| Crystal | Symmetry | Case | Method | Remark | Result |
|---|---|---|---|---|---|
| H/Si(100)-(2×1) (1 H on each dimer atom) | - | ordered monolayer of the alkene C8H8 (Si-H* + R-CH=CH2 → Si-CH2CH2R*, R = phenyl), 3.38 molecules per nm², 2 per cell | rev-vdW-DF2 | not checked against measurements | energy of reaction per attached molecule starting from the unfunctionalised substrate and the gas (negative if downhill) -1.60 eV; area-normalised energy of reaction between the uncoated substrate and the vapour (negative when exothermic) -5.4 eV/nm² |
| alpha-quartz O$_{2}$Si | P3$_{2}$21 | F$_{\mathrm{O}}$-Ge$_{\mathrm{Si}}$ pair, charge 0, C1 symmetry, local vibrational mode: the only one, mainly a stretch of Si-F, in a phonon gap | HSE06 at r2SCAN's lattice | its lab check passed, but had no case like this | harmonic frequency ω 960 1/cm |
| PbTaSe2 | P-6m2 | r2SCAN structure | DFT (PBEsol) | the lattice has imaginary phonons at 295 K in one or more functionals | average carrier speed at the Fermi level 7.25 ×10⁵ m/s |
| the aqueous cleavage of the Si-Si bond of Si(OH)3-SiH3 (a cluster model of silicon) by HF2⁻ | - | 1 further explicit water, etchant at 1 mol/L, associative path | DLPNO-CCSD(T)/CBS//B3LYP-D4 plus ωB97M-V/SMD solvation | this method missed its lab check; with so few waters the separated reactants lie too high, so the etchant seems too reactive | maximum Gibbs energy rise from the reactants or any minimum to a later transition state at 25 °C 51.4 kJ mol⁻¹; log10 of the reaction rate per bond in 1/s from the Eyring equation at 25 °C with 1 M etchant 3.8 |
| gas-phase reaction SiI3OCH(CH2N(CH3)2)(CH3) → SiI2OCH(CH2N(CH3)2)(CH3) + I | - | - | a collision-limit estimate on PBE0-D3(BJ) with Lindemann falloff | not checked against measurements | log10 of the upper-bound first-order rate constant (s⁻¹) at 300 °C under 100 Pa of N$_{2}$ -5.5 |
| hexagonal Ru | P6$_{3}$/mmc | free-standing 0.94 nm thick (10-10) film, 8 atomic layers, both faces Ru-terminated and cut 0.78 Å above the next layer, 300 K, current along [0001] | PBEsol on rescaled r2SCAN geometries | not checked against measurements; functionals differ widely on its moments | width-normalized ballistic conductance 15.5 G₀/nm; G$_{ballistic}$/A 1.29 ×10¹⁵ S/m²; ratio of ballistic conductance per cross-sectional area to that of the bulk 0.762; (σ/τ)/(σ/τ)_bulk at equal constant τ 0.414 |
| amorphous Ga-Zn-O with Ga:Zn = 2:1 | - | Ga atom (bonded to 4 O; 4.00 Å from the defect) at an O vacancy (charge 0; the missing O was bonded to 3 Ga; nearest metals Ga at 1.4 Å, Ga at 1.6 Å, Ga at 2.3 Å, Ga at 3.4 Å and Zn at 3.4 Å) | DFT (r2SCAN) | not checked against measurements; a learned potential made the glass; with the core hole its sign may differ | Ga 1s binding energy shift in the initial-state approximation, relative to the Ga mean in the pristine film -0.34 eV; initial-state Ga 1s core-level shift (CLS) from the same atom's binding energy in the pristine structure -0.07 eV |
| C11b MoSi2(110) with a flat, clean surface | - | primitive surface cell | DFT (r2SCAN) | not checked against measurements | probability of electron reflection into another band 0.00 |
| cubic Cu | Fm$\bar{3}$m | free-standing 0.72 nm thick (100) film, 4 atomic layers, 300 K, current along [001] | RPBE on rescaled r2SCAN geometries | not checked against measurements | width-normalised ballistic conductance for a chemical potential shift of -0.2 eV 9.21 G₀/nm; width-normalised ballistic conductance for a chemical potential shift of -0.1 eV 9.25 G₀/nm; width-normalised ballistic conductance for a chemical potential shift of +0.1 eV 10.5 G₀/nm; width-normalised ballistic conductance for a chemical potential shift of +0.2 eV 10.9 G₀/nm |
| zero-bias MIM junction of FE Hf$_{0.5}$Zr$_{0.5}$O$_{2}$(111) (Pca2_1) with Ru(0001) on both sides | - | 6 cation planes thick, ordered alloy, hcp Ru strained to fit the film, abrupt single-domain model, polarization counted from cubic fluorite, with 1 O added for each outermost cation at its top interface | r2SCAN+rVV10 | not checked against measurements; such voltages were far off in lab checks, mostly with the wrong sign | built-in voltage V$_{bi}$ (top minus bottom electron barrier, D = 0) 0.66 V |
| orthorhombic lanthanum ruthenium germanide (La$_{2}$Ru$_{3}$Ge$_{5}$) | Ibam | r2SCAN structure, axes c < a < b | PBEsol + Boltzmann transport with a constant mean free path | not checked against measurements | three-axis average of the transverse orbital MR at a field-mean free path product of 100 T nm 6.5 %; three-axis average of the transverse orbital MR at a field-mean free path product of 1000 T nm 160 %; longitudinal orbital magnetoresistance Δρ/ρ at Bℓ = 100 T nm, averaged over three axes 2.8 %; longitudinal orbital magnetoresistance Δρ/ρ at Bℓ = 1000 T nm, averaged over three axes 28 % |
| cubic Al$_{2}$Ca intermetallic | Fd$\bar{3}$m | Al on Ca's site paired with one Ca vacancy | RPBE | the same calculation in r2SCAN missed its lab check on diffusion in compounds | defect formation energy (effective), E$_{f}$^eff, for the on-stoichiometry crystal at 300 °C 2.53 eV |
| amorphous In-Ga-O with In:Ga = 3:1 | - | Ga atom (bonded to 4 O; 2.04 Å from the defect) at an O vacancy (charge +2; the missing O was bonded to 1 In and 2 Ga; nearest metals Ga at 2.0 Å, Ga at 2.1 Å, In at 2.2 Å, Ga at 3.2 Å and In at 3.2 Å) | DFT (r2SCAN) | such values missed their lab check; a learned potential made the glass | ⁷¹Ga quadrupolar coupling constant C_Q 30.3 MHz; electric-field-gradient (EFG) asymmetry η 0.26 |
| gas-phase reaction AlHBr2 → AlHBr + Br | - | - | CCSD(T)//PBE0-D3(BJ) | not checked against measurements | bond-breaking enthalpy at 298 K 421.6 kJ mol⁻¹ |
| the reaction Al(N(CH3)2)2Br* → Al(N(CH3)2)Br* + N(CH3)2* on Al/Sc-terminated Al3Sc(111) | - | - | RPBE//rev-vdW-DF2 | this method puts whole depositions too far uphill | ΔE$_{rxn}$ (species adsorbed separately) -0.04 eV |
| NiAs-type PbPt | - | - | PBEsol + Boltzmann transport with electron-phonon scattering | the same calculation in r2SCAN missed its lab check on Hall coefficients for a constant mean free path; may not be converged | ordinary R$_{H}$ (B ∥ a, B → 0, 295 K) -0.205 ×10⁻¹⁰ m³/C; ordinary Hall resistivity per unit field ρ$_{H}$/B at 295 K for weak B along c (negative for electron-like conduction) -0.275 ×10⁻¹⁰ m³/C; orientationally averaged weak-field ordinary Hall coefficient at 295 K -0.228 ×10⁻¹⁰ m³/C; 295 K Hall mobility calculated from directional means (phonon scattering only) 1.4 cm² V⁻¹ s⁻¹ |
| surface reaction cyclo[CH$_{2}$CH$_{2}$CH$_{2}$CH$_{2}$CH$_{2}$CH$_{2}$]* → cyclo[CH$_{2}$CH$_{2}$CH$_{2}$CH$_{2}$CH$_{2}$CH]* + H* over the Al-terminated (110) plane of Al$_{3}$Ti | - | - | RPBE//rev-vdW-DF2 | not checked against measurements | ΔE$_{rxn}$ (species adsorbed separately) 0.92 eV |
| sulfur occupying one tungsten site in a single layer of 2H-WS$_{2}$ in vacuum with both in-plane lattice constants expanded by 4% | - | - | hybrid DFT (HSE06) | not checked against measurements | formation energy when neutral (from α-S and bcc W) 5.66 eV; formation energy at q = 0 under tungsten-rich conditions 6.95 eV; formation energy at q = 0 under sulfur-rich conditions 3.08 eV |
| gaseous GaC3H11OSi, the monomer of Ga2(OSiMe3)2H4 | - | from the crystal with space group C2/c, 2 formula units per primitive cell, hypothetical packing copied from the Al analogue | rev-vdW-DF2 | - | dipole moment 0.85 D |
| (0001)-oriented α-Al$_{2}$O$_{3}$ with its surface hydroxylated to 15.3 bridging OH per nm² | - | adsorbed product of the step O-H* + B2H6 → O-B2H5* + H2, coverage 0.73 per nm² | r2SCAN on r2SCAN+rVV10 geometries | the product may have lower forms | adsorbate-induced vacuum level shift relative to the adsorbate-free surface 0.46 eV |
| S_Si substitutional defect at the coincidence-site interface of tetragonal-phase MoSi$_{2}$(110) and Ti-terminated TiN(111) | - | one solute atom per 0.71 nm², matched at 4:9 surface cells, rotated by 0.1°, TiN strained by 0.9% and 0.6% | DFT (PBEsol) | the same calculation in r2SCAN missed its lab check; an idealized interface, with no sites tried inside the TiN; the conductor would break within itself first | Rice-Wang ΔW$_{sep}$ per solute, solute retained on the cleaved TiN surface (< 0 embrittling) -2.25 eV |
| free-standing (100) slab of tetragonal (P42/nmc) HfO$_{2}$ with 8 cation layers | - | indexed on a 3.6 × 3.6 × 5.2 Å cell, with 3 × (O replaced by NH) on each face per 37 Å² cell | LDA on r2SCAN+rVV10 geometries | not checked against measurements; it may have no barrier to the lower form; only metastable | E$_{surf}$ (mean of both faces, relative to the crystal and free NH3 and H2O at 0 K) 2.9 J/m^2; E$_{form}$ referenced to monoclinic P21/c bulk and free molecular NH$_{3}$ and H$_{2}$O at 0 K 938.3 meV per cation |
| gaseous CH3C(CH2)CCH | - | - | PBE0-D3(BJ) | - | minimum C–H bond length 1.060 Å; upper end of the C-H bond length range 1.09 Å; shortest C-C interatomic distance 1.200 Å; maximum carbon–carbon bond distance 1.50 Å |
| amorphous InGaZnO4 | - | 24 In atoms, defect-free, quenched sample 3 | LAK on r2SCAN geometries | such values missed their lab check, which had only other elements; a learned potential made the glass | site-averaged absolute value of C_Q for ¹¹⁵In (all In sites) 200 MHz; site-averaged magnitude of the ¹¹⁵In NMR quadrupolar coupling C_Q (12 sites with 5 O in the first coordination shell) 194 MHz; site-averaged magnitude of the ¹¹⁵In NMR quadrupolar coupling C_Q (12 sites with 6 O in the first coordination shell) 205 MHz |
| gaseous GeEtCl⁺ | - | doublet, cation of: chloro(ethyl)germanium | ωB97X-D3(BJ) | - | center-to-ligand Ge-C separation 2.043 Å; Ge–Cl separation 2.080 Å; C–Ge–Cl angle 111 degrees |
| reaction HCl* + O* → OH* + Cl* on Si-terminated NbSi$_{2}$(10$\bar{1}$2) | - | - | optB88-vdW//rev-vdW-DF2 | not checked against measurements; the surface itself rearranges | ΔE$_{rxn}$ (species adsorbed separately) -0.88 eV |
| the gas-phase addition RuO4 + Si2H6 → RuO2(SiH3O)2 | - | - | r2SCAN-D4 on a saddle from the learned potential OrbMol-v2 | not checked against measurements; DFT didn't confirm this saddle | singlet transition-state energy without ZPE relative to the free reactants 43.5 kJ mol⁻¹ |
| AlH(CH3)2 adsorbed on Al-terminated θ-CuAl2(001) precovered with 15.7 Al per nm² | - | 1.46 nm² cell | optB88-vdW//rev-vdW-DF2 | the same calculation in rev-vdW-DF2 missed its lab check on clean surfaces | energy of adsorption (negative = exothermic) -1.42 eV; ΔΔE_ads vs. clean surface (positive = weaker binding) 0.15 eV |
| an isolated pair of neutral N and Mg atoms | - | lowest electronic state found, spin-unrestricted | scalar-relativistic r2SCAN | - | ⟨S²⟩(R = 0.07 Å) 0.75; ⟨S²⟩(R = 0.1 Å) 0.75; ⟨S²⟩(R = 0.125 Å) 0.75; ⟨S²⟩(R = 0.15 Å) 0.75; ⟨S²⟩(R = 0.2 Å) 0.76; ⟨S²⟩(R = 0.25 Å) 0.76 |
| amorphous In-Ga-Zn oxide (In:Ga:Zn = 3:1:1) | - | Ga atom (neighbours O at 1.86, 1.87, 1.88 and 1.89 Å; nearest metal Ga at 2.98 Å; 3.97 Å from the defect) at an O vacancy holding one H (charge 0; as H on metal; the missing O was bonded to 2 In, 1 Ga and 1 Zn; nearest metals In at 2.0 Å, In at 2.1 Å, In at 2.5 Å, Zn at 2.6 Å and Ga at 3.2 Å) | DFT (r2SCAN) | not checked against measurements; a learned potential made the glass; this method's Ga and In couplings were 30 to 70% too small in two measured radicals; the isotropic part lacks core polarization; this form is never the stable one in HSE06 | Ga-69 isotropic HFCC 47.5 MHz; ⁶⁹Ga principal HFCC (smallest in magnitude) 44.1 MHz; intermediate-magnitude principal component of the gallium-69 hyperfine interaction 44.4 MHz; largest-magnitude principal value of the ⁶⁹Ga hyperfine tensor 54.0 MHz |
| Mo(110) with adsorbed SiHOC(CH$_{3}$)(CHC(CH$_{3}$)(O)) | - | - | optB88-vdW//rev-vdW-DF2 | the same calculation in rev-vdW-DF2 missed its lab check | formation energy (gas-phase reference states: CH$_{4}$, H$_{2}$O, SiH$_{4}$, H$_{2}$) 1.50 eV |
| zero-bias MIM junction of FE Hf$_{0.5}$Zr$_{0.5}$O$_{2}$(001) (Pca2_1) with W(110) on both sides | - | 8 cation planes thick, ordered alloy, bcc W strained to fit the film, abrupt single-domain model, polarization counted from cubic fluorite, with 1 O removed for each outermost cation at its top interface, polarized away from the top interface, planes counted from the interface that the polarization points away from | r2SCAN+rVV10 | not checked against measurements | mean net Bader charge on the cations of cation layer 1 2.16 e; mean net Bader charge on the cations of cation layer 2 2.66 e; mean net Bader charge on the cations of cation layer 3 2.67 e; mean net Bader charge on the cations of cation layer 4 2.67 e; mean net Bader charge on the cations of cation layer 5 2.67 e; mean net Bader charge on the cations of cation layer 6 2.67 e |